With DFT (r2SCAN), we obtain for NaIOF₄ [I4, No. 79] (remark: without LO-TO splitting) a highest-frequency Γ mode without LO–TO splitting of 948 cm⁻¹.
With hybrid DFT (HSE06), we obtain for TlTaBr6 [C2/c] a calculated E_gap of 2.7 eV.
Calculations on MgLi₅Si₂ [P4̄m2, No. 115] with r2SCAN with the coupling to phonons yield a γ (r2SCAN) of 6.05 mJ/(mol K²).
With DFT (r2SCAN), we obtain for RhCaGeSi [Cmcm, No. 63] a V/N of 19 A^3/atom.